Calculated properties

zirconium platinum antimonide Zr3Pt4Sb4 (space group I-42m, no. 121)
functional: r2SCAN+rVV10
magnetization M: 0.00 μ_B/atom

hafnium zirconium oxide Hf2ZrO6 (space group P4_2/mnm, no. 136)
functional: PBE
magnetization M: 0.00 μ_B/atom

EuH2 (space group Pnma)
functional: PBE
magnetization M: 2.33 μ_B/atom

MnBe4Zn (space group F-43m)
functional: PBE
magnetization M: 0.45 μ_B/atom